First-principles data

We ran PET-OMat-S (machine-learned potential) on Au substituting for Pb in Pb2SnS3 (space group P-3m1) (1 in 8) and found that its substitution energy E_sub is 1.65 eV.
We ran DFT (PBE) on the (100) facet of Ag2Y3 (space group P4/mbm) (8.3 Å slab) and found that its density of electronic states g(E) within roughly 0.2 eV on either side of the Fermi level is 1.344 states/eV per atom.
We ran DFT (PBE) on the neutral V_S defect in a sheet of GeSSe (supercell of 36 atoms) and found that its computed HOMO-LUMO gap is 0.000 eV.
When the Hg_In defect in zinc-blende indium phosphide (space group F-43m) (1 of 16 replaced) is calculated with PET-OMAD-S (machine-learned potential), the substitution energy E_sub is 1.07 eV.
We ran PBE+D3(BJ) on the (11-20) surface of SiPb (space group P63mc) (8.8 Å film) and found that its ionization energy is 4.52 eV.
When the neutral Al_Ga defect (site 3 of 4) in AlGa4InSb6 (space group P3m1) (supercell size: 36 atoms, reference: pure elements) is calculated with MACE-MPA-0 (machine-learned potential), the ΔEf is -0.02 eV.
We ran DFT (PBEsol) on TiCuAl3 (space group P3m1) (remark: without LO-TO splitting) and found that its highest Γ-point phonon frequency is 367 cm⁻¹.
We ran DFT (PBE) on a two-dimensional crystal of ordered TiSnTe1.5S0.5Se2 (remark: doubtful: the cells may differ in a second way, such as a distortion that only some of them made, so their differences needn't come from the stated change) and found that its ΔEf is -0.58 eV atom⁻¹.
When the neutral V_Ni defect in nisbite (nickel diantimonide) (Ni-rich limit, 24-atom supercell) is calculated with DFT (PBEsol), the ΔEf is 1.56 eV.
When a two-dimensional crystal of ordered W0.5Mo0.5O2 (space group Cm) (number of layers: 3) is calculated with HSEsol, the computed min. direct gap is 2.258 eV.
When VAlSe4 (space group C2) is calculated with PBE0, the computed bandgap is 1.80 eV.
We ran HSE06+D3(BJ) on the P_As defect in aluminum arsenide (space group I-4m2) (+1.5% biaxial strain in the (001) plane, 1/27 doping) and found that its computed largest energy gap near the Fermi level is 2.280 eV and its computed HOMO-LUMO gap is 2.280 eV. Experiment gives undoped AlAs (zinc blende, F-43m) a band gap of 2.2 eV (300 K).
When the (100) surface of Ti2SiGe (space group Pmn21) (9.2 Å film) is calculated with r2SCAN meta-GGA, the WF is 3.92 eV.
We ran PET-OMAD-S (machine-learned potential) on zinc-blende cadmium telluride and found that its polycrystalline longitudinal sound velocity is 3.183 km s⁻¹, its S-wave velocity of the polycrystalline material is 1.528 km s⁻¹ and its ΘD (elastic) is 157.5 K. When it is measured, the longitudinal speed of sound is 3.4 km/s (zincblende, 300 K), the transverse speed of sound is 1.7 km/s (zincblende, 300 K) and the Debye temperature is 164 K (from elastic constants).
We ran HSE06@PBE on the (11-20) surface of InAlO3 (space group R3c) (10.4 Å film) and found that its computed min. direct gap is 3.246 eV.
We ran rev-vdW-DF2 on the neutral V_S defect in ordered PtS0.5Se0.5Te (space group Pm) (supercell of 24 atoms) and found that its average outward displacement of the defect's nearest neighbors is 0.070 angstrom and its displacement d_max of the most displaced host atom is 0.176 angstrom.
When the (100) facet of NiTiGe2 (space group Pmn2_1) (7.7 Å slab) is calculated with r2SCAN meta-GGA, the surface energy σ is 1.20 J m⁻².
We ran DFT (PBEsol) on the (0001) facet of GaInO3 (space group R-3) (9.4 Å slab) and found that its computed min. direct gap is 1.867 eV. When bulk GaInO3 (β-Ga2O3 type, C2/m) is measured, the band gap is 3.3 eV (approximate).
When the (111) facet of antifluorite potassium telluride (4.8 Å slab) is calculated with DFT (PBEsol), the electron affinity (EA) is 1.48 eV.
When Zn substituting for Al (site 1 of 5) in InAl5As6 (space group Cm) (20% Zn) is calculated with DFT (PBEsol), the a-axis length is 15.11 angstrom, the lattice constant b is 4.009 angstrom, the c is 9.708 angstrom, the average bond length at the dopant site (4 nearest neighbors) is 2.448 angstrom and the relative change in volume per atom is -0.709 %.
We ran rVV10 on ordered Si0.125Ge0.875 (space group Pmm2) and found that its computed HOMO-LUMO gap is 0.000 eV.
When a (110) film of HfRu (about 11 Å thick, with Ga for the outermost Hf) is calculated with revPBE, the computed bandgap is 0.00 eV.
We ran r2SCAN meta-GGA on a (110) thin film of mercury telluride (with a thickness of about 7 Å) and found that its electron affinity (EA) is 4.20 eV.
When the (100) surface of Li2Au5 (space group C2/m) (14.0 Å film) is calculated with DFT-LDA (remark: doubtful: it includes the strain energy of another functional's geometry), the surface energy σ is 1.05 J m⁻².